Q: What does r2SCAN on r2SCAN+rVV10 geometries give for a C atom (in C6H19GaN3; bonded to 3 H and N; C-N 1.48 Å; one of 2 alike) of reacted Ga(NMe2)3 (turned into C6H19GaN3 (with H from the slab, on O)) on α-cristobalite SiO₂(101) with 4.9 Q³ silanols/nm² (coverage 0.61 per nm²) (remark: other products may be lower)?
A: The net Bader charge of the carbon atom in the ground state is 0.30 e, the Bader atomic charge q(C) in the core-hole final state, hole charge counted is -0.79 e, the screening electrons gained by the adsorbate with the core hole (Bader count, which overstates charge transfer) is 0.08 and the highest minus lowest initial-state C 1s core-level shift (CLS) among like atoms is 0.22 eV.